Within harmonic transition-state theory on RPBE//rev-vdW-DF2, the reaction Ir(EtCp)(cod)* → Ir(EtCp)* + cod* on Ir(111) precovered with 7.4 O per nm² (1.61 nm² cell, cod: 1,5-cyclooctadiene) (remark: includes a transfer of charge that depends on the cell, and is probably overstated; DFT didn't follow the whole path; may be too fast, as any rise to the separated fragments isn't counted; the reactant is unbound in this method, so this means little) is found to have a base-10 logarithm of the forward reaction rate constant in s⁻¹ at 200 °C of -7.2, a base-10 logarithm of the forward reaction rate constant in s⁻¹ at 300 °C of -3.6 and a base-10 logarithm of the forward reaction rate constant in s⁻¹ at 400 °C of -1.0. Within harmonic transition-state theory on RPBE//rev-vdW-DF2, the reaction Si3H8* + I* → SiH3SiH2SiH2* + HI* on Sc/Si-terminated ScSi(010) (axes c < a < b) (remark: the program warned about an electronic state; only an estimate, as no saddle converged) is found to have a 200 °C forward rate constant per site at unit coverages, log10(k/s⁻¹) of -13.1, a 300 °C forward rate constant per site at unit coverages, log10(k/s⁻¹) of -8.4, a 400 °C forward rate constant per site at unit coverages, log10(k/s⁻¹) of -5.1 and a log10 of the reverse rate constant in s⁻¹ at 300 °C, per site at unit coverages of 7.0. Within harmonic transition-state theory on rev-vdW-DF2, the reaction cyclo[CH(SiCl3)CHCHCHCH]* → cyclo[CH(SiCl2)CHCHCHCH]* + Cl* on Ni-terminated δ-Ni2Si(100) (axes b < a < c) (remark: this method missed its lab check on barriers; the barrier may be too low, as DFT didn't follow the whole path) is found to have a base-10 logarithm of the forward reaction rate constant in s⁻¹ at 200 °C of 0.3, a base-10 logarithm of the forward reaction rate constant in s⁻¹ at 300 °C of 2.5, a base-10 logarithm of the forward reaction rate constant in s⁻¹ at 400 °C of 4.1, a log10 of the reverse rate constant in s⁻¹ at 300 °C, per site at unit coverages of -7.7 and a reactive sticking coefficient at 300 °C (log10) of 0.0. Within harmonic transition-state theory on optB88-vdW//rev-vdW-DF2, the reaction AlH2(N(CH3)3)* → AlH2* + N(CH3)3* on Al-terminated γ-TiAl(110) (remark: the same calculation in rev-vdW-DF2 missed its lab check on barriers) is found to have a base-10 logarithm of the forward reaction rate constant in s⁻¹ at 200 °C of 7.9, a base-10 logarithm of the forward reaction rate constant in s⁻¹ at 300 °C of 8.9, a base-10 logarithm of the forward reaction rate constant in s⁻¹ at 400 °C of 9.6 and a log10 of the reverse rate constant in s⁻¹ at 300 °C, per site at unit coverages of 8.6. the reaction ScCpCl* → ScCl* + (Cp)* on Al/Sc-terminated Al3Sc(111) was studied in harmonic transition-state theory on RPBE//rev-vdW-DF2 (remark: DFT didn't follow the whole path), where its base-10 logarithm of the forward reaction rate constant in s⁻¹ at 200 °C equals -8.1, its base-10 logarithm of the forward reaction rate constant in s⁻¹ at 300 °C equals -4.4, its base-10 logarithm of the forward reaction rate constant in s⁻¹ at 400 °C equals -1.9 and its log10 of the reverse rate constant in s⁻¹ at 300 °C, per site at unit coverages equals 6.8. SiHN(CH3)2* → SiN(CH3)2* + H* on Mo(321) was studied in harmonic transition-state theory on RPBE//rev-vdW-DF2, where its base-10 logarithm of the forward reaction rate constant in s⁻¹ at 200 °C equals 13.0, its base-10 logarithm of the forward reaction rate constant in s⁻¹ at 300 °C equals 13.1, its base-10 logarithm of the forward reaction rate constant in s⁻¹ at 400 °C equals 13.1 and its log10 of the reverse rate constant in s⁻¹ at 300 °C, per site at unit coverages equals 7.4. Within harmonic transition-state theory on rev-vdW-DF2, the step from cyclo[C(CHCH)CH(O)CHCHCHCH]* and O* (initial state) to cyclo[C(CHC)CH(O)CHCHCHCH]* and OH* (final state) on the Ru(10-11) facet (remark: this method missed its lab check on barriers) is found to have a 200 °C forward rate constant per site at unit coverages, log10(k/s⁻¹) of 0.4, a 300 °C forward rate constant per site at unit coverages, log10(k/s⁻¹) of 2.6, a 400 °C forward rate constant per site at unit coverages, log10(k/s⁻¹) of 4.1 and a log10 of the reverse rate constant in s⁻¹ at 300 °C, per site at unit coverages of 3.9. the reaction Ti(CH3)(NH)Cl3* + H* → Ti(NH)Cl3* + CH4* on N/Ti-terminated TiN(100) was studied in harmonic transition-state theory on rev-vdW-DF2 (remark: this method missed its lab check on barriers), where its 200 °C forward rate constant per site at unit coverages, log10(k/s⁻¹) equals 2.0, its 300 °C forward rate constant per site at unit coverages, log10(k/s⁻¹) equals 3.7, its 400 °C forward rate constant per site at unit coverages, log10(k/s⁻¹) equals 5.0 and its log10 of the reverse rate constant in s⁻¹ at 300 °C, per site at unit coverages equals -9.8. CH3C* dissociation into CH3* and C* on Ni(111) was studied in harmonic transition-state theory on RPBE//rev-vdW-DF2, where its base-10 logarithm of the forward reaction rate constant in s⁻¹ at 200 °C equals -8.9, its base-10 logarithm of the forward reaction rate constant in s⁻¹ at 300 °C equals -5.0, its base-10 logarithm of the forward reaction rate constant in s⁻¹ at 400 °C equals -2.3 and its log10 of the reverse rate constant in s⁻¹ at 300 °C, per site at unit coverages equals 6.2. AlH(CH3)Cl(ads) → AlHCl(ads) + CH3(ads) on RuAl(100) with Al termination was studied in harmonic transition-state theory on r2SCAN+rVV10//rev-vdW-DF2 (remark: the same calculation in rev-vdW-DF2 missed its lab check on barriers), where its base-10 logarithm of the forward reaction rate constant in s⁻¹ at 200 °C equals -3.5, its base-10 logarithm of the forward reaction rate constant in s⁻¹ at 300 °C equals -0.7, its base-10 logarithm of the forward reaction rate constant in s⁻¹ at 400 °C equals 1.4, its log10 of the reverse rate constant in s⁻¹ at 300 °C, per site at unit coverages equals 6.2 and its reactive sticking coefficient at 300 °C (log10) equals 0.0. the reaction Mo((CH3)3CN)2(N(CH3)2)* → Mo((CH3)3CN)2* + N(CH3)2* on Si-terminated tetragonal MoSi2(112) was studied in harmonic transition-state theory on RPBE//rev-vdW-DF2 (remark: the barrier may be too low, as DFT didn't follow the whole path), where its base-10 logarithm of the forward reaction rate constant in s⁻¹ at 200 °C equals 11.3, its base-10 logarithm of the forward reaction rate constant in s⁻¹ at 300 °C equals 11.7, its base-10 logarithm of the forward reaction rate constant in s⁻¹ at 400 °C equals 12.0 and its log10 of the reverse rate constant in s⁻¹ at 300 °C, per site at unit coverages equals 4.0. Within harmonic transition-state theory on optB88-vdW//rev-vdW-DF2, the reaction Mo(HN(CH3)2)(N(CH3)2)N* → Mo(N(CH3)2)N* + HN(CH3)2* on Mo/N-terminated β-Mo2N(001) (remark: the same calculation in rev-vdW-DF2 missed its lab check on barriers) is found to have a base-10 logarithm of the forward reaction rate constant in s⁻¹ at 200 °C of 2.9, a base-10 logarithm of the forward reaction rate constant in s⁻¹ at 300 °C of 4.8, a base-10 logarithm of the forward reaction rate constant in s⁻¹ at 400 °C of 6.1 and a log10 of the reverse rate constant in s⁻¹ at 300 °C, per site at unit coverages of 3.3. *SiHCH3 → *SiCH3 + *H on C54-TiSi2(111) (Si-terminated) was studied in harmonic transition-state theory on rev-vdW-DF2 (remark: this method missed its lab check on barriers), where its base-10 logarithm of the forward reaction rate constant in s⁻¹ at 200 °C equals 9.6, its base-10 logarithm of the forward reaction rate constant in s⁻¹ at 300 °C equals 10.2, its base-10 logarithm of the forward reaction rate constant in s⁻¹ at 400 °C equals 10.6 and its log10 of the reverse rate constant in s⁻¹ at 300 °C, per site at unit coverages equals 9.6. Within harmonic transition-state theory on r2SCAN+rVV10//rev-vdW-DF2, the reaction CH2CCCHCHC* → CHCCCHCHC* + H* on Ni/Si-terminated NiSi(111) (remark: the same calculation in rev-vdW-DF2 missed its lab check on barriers) is found to have a base-10 logarithm of the forward reaction rate constant in s⁻¹ at 200 °C of -1.3, a base-10 logarithm of the forward reaction rate constant in s⁻¹ at 300 °C of 1.3, a base-10 logarithm of the forward reaction rate constant in s⁻¹ at 400 °C of 3.1 and a log10 of the reverse rate constant in s⁻¹ at 300 °C, per site at unit coverages of -0.2. the surface reaction cyclo[CH(SiH2)CHCHCHCH]* → cyclo[CH(SiH)CHCHCHCH]* + H* over the Si-terminated (111) plane of NiSi2 was studied in harmonic transition-state theory on RPBE//rev-vdW-DF2 (remark: the saddle has no imaginary mode on a rigid slab; the barrier may be too low, as DFT didn't follow the whole path), where its base-10 logarithm of the forward reaction rate constant in s⁻¹ at 200 °C equals 2.8, its base-10 logarithm of the forward reaction rate constant in s⁻¹ at 300 °C equals 4.5, its base-10 logarithm of the forward reaction rate constant in s⁻¹ at 400 °C equals 5.7 and its log10 of the reverse rate constant in s⁻¹ at 300 °C, per site at unit coverages equals 3.8. Within harmonic transition-state theory on rev-vdW-DF2, PF2* dissociation to PF* + F* on the NiAl(110) surface exposing both Al and Ni (remark: this method missed its lab check on barriers) is found to have a base-10 logarithm of the forward reaction rate constant in s⁻¹ at 200 °C of 11.5, a base-10 logarithm of the forward reaction rate constant in s⁻¹ at 300 °C of 11.6, a base-10 logarithm of the forward reaction rate constant in s⁻¹ at 400 °C of 11.7 and a log10 of the reverse rate constant in s⁻¹ at 300 °C, per site at unit coverages of 4.2.